Formula  Space group  Method  Result
La4Sn2O  I4/mmm, #139  r²SCAN  colour CIELAB (L*) 71; colour CIELAB (a*) -1; colour CIELAB (b*) 1; colour CIELAB (C*) 1
CeAcN2I  P2_1/m, #11  r2SCAN+rVV10  theoretical least direct gap with spin-orbit coupling 1.49 eV
NaGdW2O8  I-4, #82  r²SCAN  bulk modulus 83 GPa
CoPd2Ag  R3m  r²SCAN  magnetisation 0.50 T; spin polarisation at Fermi level -66 %
SrPtTeO6  P312  r²SCAN  bulk over shear modulus 2.25; longitudinal sound speed 5.11 km/s; transverse sound speed 2.70 km/s; mean sound speed 3.02 km/s; Debye temperature 371 K; minimum lattice thermal conductivity 1.0 W/(m K)
Ca2NiRuGe2  P-4m2, #115  r²SCAN  states at the Fermi level 0.56 per eV per atom
SrB2O4  Pbcn, #60  r²SCAN  electron density of states mass 0.53 m_e; effective density of conduction states at 300 K 9.8e+18 per cm³; distance to the next conduction band 0.59 eV; hole mass 3.4 m_e; hole density of states mass 5.6 m_e; effective density of valence states at 300 K 3.3e+20 per cm³
TiRu3Al2  P4/mmm, #123  r²SCAN  plasma frequency 5.87 eV; rms Fermi velocity 5.01 ×10⁵ m/s; resistivity times mean free path 8.37 ×10⁻¹⁶ Ω m²; lowest plasma frequency 5.55 eV; highest plasma frequency 6.02 eV; resistivity times mean free path along best axis 8.20 ×10⁻¹⁶ Ω m²